formula; space group; method; remark; energy difference ΔE with respect to the Pna21 ordered configuration [meV/atom]
ZnSnN2; Cm; rev-vdW-DF2; doubtful: it includes the strain energy of another functional's geometry; 112.8